At the HSE level, P_O in tetragonal perovskite barium titanate (substitutional site 1b, coordination number 2 with Ti ligands, mean bond length at the site 2.05 Å) (remark: the perfect host is probably unstable at 0 K; this charge state isn't settled) shows a nearest-neighbour P–O distance, charge state +7 of 1.53 angstrom and an off-centre displacement of the P atom at charge +7 of 1.46 angstrom.